* hexagonal Co3Nb2Ni [#194], without spin polarization: r2SCAN density 9.36 g/cm³, cohesive energy 5.30 eV/atom, states at Fermi level 1.273 per eV per atom
* Cu2ZnB2S5 [C2]: HSE06 volume 15.2 Å³ per atom
* hexagonal As3Ca2Cu3Mg [#194]: HSE06 theoretical band gap 0.36 eV
* tetragonal Ge2MgPr2 [#127]: PBE bulk modulus 64 GPa
* monoclinic CoFeO4Rb2 [#7]: HSE06 band gap by HSE06 2.85 eV
* La2Pt2Sn [Cmmm]: r2SCAN net magnetic moment 0.00 μB per atom
* TlPbCl3 [Cmcm]: r2SCAN+rVV10 formation energy -1.34 eV per atom
* triclinic Au2Br4Pb [#2]: HSE06 theoretical least direct gap 1.94 eV